DFT results

Calculations on InBN$_{2}$ (R3m) with HSE06@PBE yield a calculated band-gap energy of 1.80 eV.
Calculations on a sheet of WMoTe4 with HSE06 yield a calculated band-gap energy of 1.52 eV.
Calculations on rock-salt LiCl (Fm-3m) (+2.4% biaxial strain in the (110) plane, other dimensions held) with PBE+D2 yield an average electron effective mass of 0.47 mₑ.
With LAK, we obtain for InGaNAs (R3m) a mean density of states in a window of roughly ±0.2 eV centred on E$_{F}$ of 0.068 states/eV per atom.
Calculations on ZrGeO4 (Cmmm) (+2% uniaxial strain along [100]) with PBEsol yield an a-axis lattice constant of 6.668 Å, a length of lattice vector b of 6.687 Å, a lattice parameter c of 3.032 Å, a density ρ of 5.597 g/cm³, a nearest-neighbor distance averaged over all atoms of 1.959 Å and a smallest first-neighbour distance of oxygen of 1.931 Å.
Calculations on Ga$_{2}$NAs (P3m1) with LDA yield a mean density of states in a window of roughly ±0.2 eV centred on E$_{F}$ of 0.134 states/eV per atom.
With r2SCAN, we obtain for ZrTi$_{3}$O$_{8}$ (P$\bar{4}$m2) (under biaxial strain of -1.2% in the (110) plane) an a-axis lattice constant of 3.846 Å, a lattice parameter c of 9.775 Å, a density ρ of 4.168 g/cm³, a nearest-neighbor distance averaged over all atoms of 1.965 Å, a smallest first-neighbour distance of titanium of 1.953 Å and a largest Ti–ligand distance in the first coordination shell of 1.983 Å.
With PBEsol, we obtain for a sheet of GePH6F a distance between the outermost atomic planes of 3.390 Å and an a-axis lattice constant of 5.107 Å.
Calculations on CdZnO$_{2}$ (Pmc2$_{1}$) (uniaxially strained by +3% along [001], zero transverse strain) with B3LYP yield a calculated band-gap energy of 1.84 eV.
With GFN1-xTB (tight binding), we obtain for Si$_{5}$GeN$_{8}$ (Cc) (under uniaxial strain of -0.8% in the [100] direction) a hole effective mass m$_{h}$* harmonically averaged over directions of 2.419 mₑ, a strain energy per atom of 0.507 meV atom⁻¹ and a uniaxial stress σ (positive in tension) of -1.745 GPa.
Calculations on Hf$_{2}$ZrC$_{3}$ (Cmcm) (under biaxial strain of -2.4% in the (001) plane) with r2SCAN yield a mean density of states in a window of roughly ±0.4 eV centred on E$_{F}$ of 0.117 states/eV per atom.
With PBE, we obtain for HfZrMo$_{2}$N$_{4}$ (P$\bar{6}$m2) ((0001) biaxial strain, ε$_{∥}$ = +2%, ε$_{⊥}$ = 0) (remark: doubtful: the average over energy may be far from the value at the Fermi level itself, and can even change the other way) a mean density of states in a window of roughly ±0.4 eV centred on E$_{F}$ of 0.316 states/eV per atom.
With revPBE+SOC, we obtain for an isolated sheet of Zn$_{2}$PBr (ε = +1.5% along the shortest lattice translation, zero transverse strain) (remark: doubtful) an electron affinity (EA) of 3.78 eV.
With r2SCAN, we obtain for Ba2FeAl6O12 (R-3) a largest single-site spin moment (m$_{max}$) of 3.710 μ_B.
Calculations on CaZnAsF (P$\bar{6}$m2) (under 6 GPa) with HSEsol yield a calculated lowest direct band-gap energy E$_{dir}$ of 2.776 eV.
Calculations on MgGa$_{3}$ (Pm$\bar{3}$m) with PBEsol yield an average volume per atom of 17.7 Å3/atom.
With rSCAN, we obtain for Fe4Co (R-3m) (-2.4% biaxial strain in the (0001) plane) (remark: doubtful) a mean density of states in a window of roughly ±0.2 eV centred on E$_{F}$ of 1.506 states/eV per atom.
With WC, we obtain for Mg5SSe4 (I-4m2) (remark: doubtful) a hole effective mass m$_{h}$* harmonically averaged over directions of 0.540 mₑ.
Calculations on BaFe$_{2}$HfO$_{6}$ (P4/mmm) with PBE yield a density ρ of 7.821 g/cm³, a nearest-neighbor distance averaged over all atoms of 2.041 Å, an a-axis lattice constant of 3.823 Å, a lattice parameter c of 7.604 Å and a mean bond length between the Fe site and its 6 nearest neighbours of 1.924 Å.
With PBE, we obtain for K6ZnS4 (P63mc) (-1.5% uniaxial strain along [11-20]) a strain energy per atom of 0.688 meV atom⁻¹ and a uniaxial stress σ (positive in tension) of -0.498 GPa.
Calculations on Sr$_{3}$CuFe$_{2}$O$_{6}$ (P4/mmm) with PET-OMat-S (machine-learned potential) yield a compression modulus of 97 GPa.
Calculations on Bi$_{3}$SbTe$_{6}$ (R3m) with HSE03 yield a calculated band-gap energy of 0.55 eV.
Calculations on NbSiC$_{2}$ (Pm) with PET-OMAD-S (machine-learned potential) yield a lowest optical-branch frequency at the BZ center (negative for an imaginary mode) of 70.98 1/cm.
Calculations on Cs$_{2}$SiTe$_{4}$ (P$\bar{1}$) with PBEsol yield a density ρ of 4.526 g/cm³, a nearest-neighbor distance averaged over all atoms of 2.867 Å, an a-axis lattice constant of 8.033 Å, a length of lattice vector b of 9.053 Å, a lattice parameter c of 10.23 Å and a mean radius of the first coordination shell around the tellurium site of 2.591 Å.
With PBEsol, we obtain for thortveitite-type In$_{2}$Si$_{2}$O$_{7}$ a calculated band-gap energy of 2.85 eV.
With PET-MAD-S 1.6+D3(BJ) (machine-learned potential), we obtain for AgGaSTe (R3m) an average volume per atom of 25.9 Å3/atom.
With PBE, we obtain for Pb$_{2}$ZrSnO$_{6}$ (Pmm2) (under uniaxial strain of +1.5% in the [100] direction) an average volume per atom of 14.7 Å3/atom.
Calculations on GeSiO$_{4}$ (F$\bar{4}$3m) with PBEsol yield a heat of formation of -2.20 eV/atom.
With PBE, we obtain for Sc$_{7}$InN$_{8}$ (P2/m) (remark: doubtful) an average electron effective mass of 0.27 mₑ.
Calculations on Na6O2BrI (P4/mmm) (+0.5% biaxial strain in the (100) plane) with PBE yield an average electron effective mass of 0.29 mₑ.
With PBEsol, we obtain for GaP a compression modulus of 85 GPa. Measurements on it find a bulk modulus of 89 GPa (cubic).
With LDA, we obtain for TiTaCo$_{6}$ (P4/mmm) (remark: without LO-TO splitting) an ω$_{max}$(Γ) of 294 1/cm.